{"formula": "tetragonal Cu2AlGaS4", "sg": "I-4, #82", "xc": "MACE-MPA-0 (machine-learned potential)", "remark": "doubtful: the result may have an error that comes from the set-up or the analysis", "formation energy referenced to the I-42d phases of CuGaS2 and CuAlS2 [meV per atom]": -1.187}